Computed values

## Rh(111)/w-Ga0.67Sc0.33N(0001)/Rh(111) capacitor in short circuit, thickness 8 cation planes, cation-ordered alloy (zigzag chains of the less abundant cation), fcc-Rh strained in plane to the ferroelectric, atomically sharp interfaces, monodomain
PBEsol with a finer k-mesh on r²SCAN+rVV10 geometries results
remark: the same calculation in HSE06 missed its lab check
electron barrier height for polarization directed away from the interface: 1.61 eV
conduction-band offset from the electrode Fermi level (P toward the interface): 1.89 eV
EF − EV at the interface that the polarisation points away from: 1.45 eV
hole barrier height for polarization directed toward the interface: 1.16 eV